Calculated properties

With PET-MAD-S 1.6 (machine-learned potential), we obtain for K$_{3}$PbSe$_{3}$ [C2/m, No. 12] an average volume per atom of 35.7 Å³ per atom.